Computed values

- F adatom on a bare TiN(100) slab, surface concentration 0.86E14 cm-2: vdW-DF2 shortest bond from adsorbate F to surface Ti 1.85 angstrom
- amorphous Al2O3 with 7.2 OH per nm², (3-aminopropyl)triethoxysilane adsorbed, 1.11 nm² cell: rev-vdW-DF2//r2SCAN+rVV10 (remark: not checked against measurements; crowded by its periodic images; one patch of a glass that a learned potential made; the slab has a lower form) adsorption energy for molecular (undissociated) adsorption, negative if favorable -2.08 eV
- CNH* dissociation to CN* + H* at the (111) surface of nickel: harmonic transition-state theory on rev-vdW-DF2 (remark: this method missed its lab check on barriers) log10(k1/s⁻¹), forward step, T = 200 °C 3.1, log10(k1/s⁻¹), forward step, T = 300 °C 4.8, log10(k1/s⁻¹), forward step, T = 400 °C 6.0, log10 of the reverse rate constant in s⁻¹ at 300 °C, per site at unit coverages 5.1
- the gas-phase reaction Hdmap → CH3NCH2CH(CH3)OH + CH3, Hdmap: 1-dimethylamino-2-propanol: PBE0-D3(BJ) (remark: not checked against measurements) molar reaction enthalpy at 298 K 313.1 kJ mol⁻¹, molar reaction entropy at 298 K, 1 bar 183 J/(mol K)
- cyclo[C(CH2)CHCHCHCH] adsorbed on Si-terminated HfSi(210) (axes b < c < a): RPBE//rev-vdW-DF2 (remark: the same calculation in rev-vdW-DF2 missed its lab check on binding energies) adsorption free energy in the harmonic approximation at 200 °C and 10 Pa 0.23 eV, adsorption free energy in the harmonic approximation at 300 °C and 10 Pa 0.52 eV, adsorption free energy in the harmonic approximation at 400 °C and 10 Pa 0.81 eV
- NH2* on (CH3)3CN-precovered Mo(110), 2.9 (CH3)3CN nm⁻², supercell area of 1.75 nm²: rev-vdW-DF2 shortest N–Mo bond length between adsorbate and surface 2.17 angstrom, length of the N–H bond in the adsorbed state 1.02 angstrom
- a 4-atom Pt cluster on monolayer WSe2, lowest form found, unreacted with the surface: rev-vdW-DF2 (remark: the same calculation in r2SCAN+rVV10 missed its lab check) Eb/n relative to isolated adatoms (positive = attractive) 1.06 eV, formation energy per atom with respect to bulk metal 2.17 eV, splitting energy into 2-atom + 2-atom adsorbed clusters 3.32 eV
- gas-phase dipolar dissociation e⁻ + CuS → Cu⁺ + S⁻ + e⁻: B2GP-PLYP-D3(BJ)//ωB97X-D3(BJ) (remark: not checked against measurements) Eth (thermochemical, 0 K) 8.64 eV